Simulation summary

Task: estimate the DFT (r2SCAN) result for BaRuTeO₆ (P312).
Answer: lattice vibrational free energy at 50 K 66 meV/atom, lattice vibrational free energy at 100 K 64 meV/atom, lattice vibrational free energy at 200 K 53 meV/atom, lattice vibrational free energy at 298 K 35 meV/atom, lattice vibrational free energy at 600 K -55 meV/atom and lattice vibrational free energy at 1000 K -231 meV/atom

Task: estimate the r2SCAN+rVV10 result for CCPS (P2₁/c).
Answer: lattice vibrational free energy at 50 K 51 meV/atom, lattice vibrational free energy at 100 K 48 meV/atom, lattice vibrational free energy at 200 K 36 meV/atom, lattice vibrational free energy at 298 K 14 meV/atom, lattice vibrational free energy at 600 K -91 meV/atom and lattice vibrational free energy at 1000 K -288 meV/atom